DFT (PBEsol) run on silver grain-boundary diffusion along the CSL Σ5 (310)[001] symmetric tilt boundary in face-centred cubic gold (remark: the same calculation in r2SCAN missed its lab check) finished: activation energy for diffusion along [001] (including any defect formation energy) = 0.82 eV
HSE06 + transition-state theory with r2SCAN prefactors run on O vacancy occupied by two H in amorphous In-Zn oxide with In:Zn = 1:1, mean over sites (remark: a learned potential made the glass; not checked against measurements) finished: log10(k/s⁻¹) of the lowest-barrier metal-to-metal H hop at 100 °C, q = 0 = 4.7, log10(k/s⁻¹) of the lowest-barrier metal-to-metal H hop at 250 °C, q = 0 = 7.2, log10(k/s⁻¹) of the lowest-barrier metal-to-metal H hop at 400 °C, q = 0 = 8.6
RPBE//rev-vdW-DF2 run on removal of the CH₂C(CH)CH₂ ligand from adsorbed Ru(CH₂C(CH)CH₂) on Ru(101̄5) to form Ru* + CH₂C(CH)CH₂* (remark: the barrier may be too low, as DFT didn't follow the whole path) finished: activation energy from the adsorbed reactant = 0.60 eV
one-shot HSE06 on r2SCAN+rVV10 orbitals and geometries run on freestanding anatase (I41/amd) TiO₂ (101) slab with 4 cation layers, at +2% biaxial strain, bare (remark: not checked against measurements; one-shot gaps come out too wide in this compound; the k-mesh can miss a band edge) finished: χ (mean of both faces) = 4.24 eV, calculated VBM–CBM gap (counting any surface states) = 4.21 eV
optB88-vdW//rev-vdW-DF2 run on the reaction cyclo[CH(SiCl)CHCHCHCH]* → (Cp)* + SiCl* on Si-terminated NiSi2(111) (remark: the same calculation in rev-vdW-DF2 missed its lab check) finished: activation energy from the adsorbed reactant = 0.70 eV
DFT (r2SCAN) run on In-Ga-Zn oxide (amorphous, 10:1:1 metal atomic ratio), In atom (bonded to 6 O and 1 H; to 6 O without the defect; 2.11 Å from the defect) at interstitial H (charge -1; as H on metal; nearest metals Zn at 1.8 Å, In at 2.0 Å, In at 2.1 Å, Zn at 3.2 Å and In at 3.3 Å) (remark: such values missed their lab check, which had only other elements; a learned potential made the glass; usually not the lowest form at this charge) finished: C_Q (e²qQ/h) of ¹¹⁵In = -240 MHz, EFG tensor asymmetry = 0.70
HSE06 on r2SCAN geometries run on In-Ga-Zn oxide (amorphous, 2:3:1 metal atomic ratio), metal with a share of the trapped electrons at an O vacancy holding one H (charge -1; with two electrons trapped on metals) (remark: such values missed their lab check, which had only other elements; a learned potential made the glass; most sites may ionize in a larger cell; some sites include a lasting rearrangement of the glass; most sites are probably less stable than at charge +1) finished: mean abs(C_Q) of ¹¹⁵In over 5 sites where the atom is In = 223 MHz, min abs(C_Q) for ¹¹⁵In over 5 sites where that atom is In = 101 MHz, max abs(C_Q) for ¹¹⁵In over 5 sites where that atom is In = 363 MHz, ¹¹⁵In C_Q magnitude std. dev. (1σ, 5 In sites) = 96 MHz
DFT (r2SCAN) run on Σ31 (651)[-111] symmetric tilt grain boundary in fcc Rh (remark: not checked against measurements) finished: work of separation = 3.95 J m-2